Computed values

We ran PBE0, of the electrons alone, at long wavelengths on Sr2HfO4 (P42/ncm) and found that its n_max − n_min is 0.004 and its index of refraction is 1.888.

When Ba₃Lu₂O₅Te (P4/mmm) is calculated with r2SCAN, of the electrons alone, at long wavelengths, the n_max − n_min is 0.021 and the index of refraction is 2.162.

When N-Nb2O5 (C2/m) is calculated with r2SCANh, of the electrons alone, at long wavelengths, the n_max − n_min is 0.108 and the index of refraction is 2.143. Experiment gives Nb2O5 (B, C2/c) a refractive index of 2.64 (at 632.8 nm).

When O₁₂Sn₄TiZr₃ (Pm) is calculated with r2SCANh, of the electrons alone, at long wavelengths, the n_max − n_min is 0.136 and the index of refraction is 2.311.

We ran PBE0, of the electrons alone, at long wavelengths on Na3Sr2TaO6 (Fddd) and found that its n_max − n_min is 0.067 and its index of refraction is 1.770.

When BaCrO₆Te (C2) is calculated with HSE06, on the structure from r2SCAN, of the electrons alone, at long wavelengths, the n_max − n_min is 0.283 and the index of refraction is 1.927.

We ran r2SCAN, of the electrons alone, at long wavelengths on HgMg₂S₃ (Fdd2) and found that its n_max − n_min is 0.013 and its index of refraction is 2.203.

When calcium metavanadate (C2/m) is calculated with r2SCANh, of the electrons alone, at long wavelengths, the n_max − n_min is 0.199 and the index of refraction is 1.881.

We ran HSE06, on the structure from r2SCAN+rVV10, of the electrons alone, at long wavelengths on Mg₃MnSe₄ (P4̄3m) and found that its n_max − n_min is 0.000 and its index of refraction is 2.119.

When F₇PtY (P2₁/c) is calculated with r2SCAN0, of the electrons alone, at long wavelengths, the n_max − n_min is 0.007 and the index of refraction is 1.554.

When Ca₅SSe₄ (I4̄m2) is calculated with HSEsol, of the electrons alone, at long wavelengths, the n_max − n_min is 0.035 and the index of refraction is 2.084.

When Mg₂O₄Zr (C2/m) is calculated with r2SCANh, of the electrons alone, at long wavelengths, the n_max − n_min is 0.187 and the index of refraction is 1.782.

When Ba₂O₃Zn (C2/c) is calculated with HSE06, of the electrons alone, at long wavelengths, the n_max − n_min is 0.038 and the index of refraction is 1.944.

When scheelite SrWO4 (I41/a) is calculated with r2SCANh, of the electrons alone, at long wavelengths, the n_max − n_min is 0.008 and the index of refraction is 1.805. When it is measured, the refractive index is 1.8696 (scheelite, at 546.1 nm, in the basal plane).

When AsBiCoO₅ (P1̄) is calculated with HSE06, on the structure from r2SCAN+U, of the electrons alone, at long wavelengths, the n_max − n_min is 0.091 and the index of refraction is 2.014.

We ran B3LYP, of the electrons alone, at long wavelengths on Ruddlesden–Popper Ba₃O₇Zr₂ and found that its n_max − n_min is 0.013 and its index of refraction is 1.996.